Simulation summary

Formula  Space group  Case  Theory  Remark  Result
RbKCl2F12  R-3  -  PET-MAD-S 1.6 (machine-learned potential)  -  ΔE$_{f}$ -1.29 eV per atom
Ag$_{2}$PdSn (11$\bar{2}$0)  P$\bar{6}$m2  4.5 Å thick film  HSE06  doubtful: it includes the strain energy of another functional's geometry  γ$_{surf}$ 0.64 J m-2
MgCu$_{2}$In$_{2}$S$_{5}$  Cm  -  HLE16  -  CBM effective mass 0.30 mₑ
HfPtAl  P$\bar{6}$2m  -  HSE06  doubtful: the cells may differ in a second way, such as a distortion that only some of them made, so their differences needn't come from the stated change  D(E) averaged from about 0.4 eV below to about 0.4 eV above E$_{F}$ 0.220 states/eV per atom
PtPd$_{3}$Ni$_{4}$Si$_{8}$  Pm  aluminum at the nickel position (10-fold site), substituted fraction x = 1/8  PBEsol  -  D(E) averaged from about 0.4 eV below to about 0.4 eV above E$_{F}$ 0.303 states/eV per atom
C49 TiSi$_{2}$  Cmcm  molybdenum at the titanium position, Mo doping level: 10%  HISS  -  D(E) averaged from about 0.4 eV below to about 0.4 eV above E$_{F}$ 0.240 states/eV per atom
Cr$_{2}$Ag$_{2}$SbS$_{6}$  C2/m  manganese at the chromium position, substituted fraction x = 1/6  PBEsol  -  cell spin magnetic moment 16 μ_B; highest spin magnetic moment among all atomic sites 3.267 μ_B
RuSnPb7  P-6  -  r²SCAN  doubtful: the cell and its end members may not have kept one structure  mixing energy relative to RuSn$_{8}$ and RuPb$_{8}$ in the P$\bar{6}$2m structure 28.04 meV per atom
W7Ag  Cmmm  (100) surface, 7.9 Å film  PBEsol  -  computed energy band gap 0.00 eV
PdAu$_{3}$Ag$_{5}$Sn$_{3}$  P3m1  copper at the palladium position, substituted fraction x = 1/4  r²SCAN+SOC  doubtful: it includes the strain energy of another functional's geometry  substitutional energy 0.87 eV
Zr$_{6}$FeSn$_{2}$  P$\bar{6}$2m  -  PET-OMat-S (machine-learned potential)  -  ΔE$_{f}$ -0.42 eV per atom
MnFe$_{2}$Co$_{3}$ (010)  Cmmm  8.0 Å thick film  HSE06  -  computed energy band gap 0.00 eV